Calculated properties

* Mn₂C (I4/mcm): LDA magnetization M 0.16 μ_B/atom
* ordered Mg₀.₄Cd₀.₆Se₀.₆S₀.₄ (Cm): WC m_h* (harmonic average over directions) 0.351 m_e
* Na5CuSbAs (R3m): PBEsol K_0 26 GPa
* CaSbN (P21/m): PET-OMAD-S (machine-learned potential) volume per atom 20.1 Å^3/atom
* GaS (R3m), +3% biaxial strain in the (0001) plane, other dimensions held: r2SCAN+D4 strain-induced change in total energy 17.27 meV atom⁻¹, avg. in-plane stress (+ = tension) 4.089 GPa
* GaMn₂W (Fm3̄m): HSE12 volume per atom 15.2 Å^3/atom
* BiS₂ (P2₁): PET-OMat-S+D3(BJ) (machine-learned potential) volume per atom 23.1 Å^3/atom
* ordered In₀.₂₅Ga₀.₇₅P (Pm): HSE06 calculated bandgap energy 1.81 eV